1. AuMe3(PMe3) adsorbed on bare Cu(111), 0.67 intact molecules per nm²: r2SCAN+rVV10 shortest bond from adsorbate Au to surface Cu 2.97 Å, largest change in Au-P bond length on adsorption 0.035 Å, largest change in Au-C bond length on adsorption 0.015 Å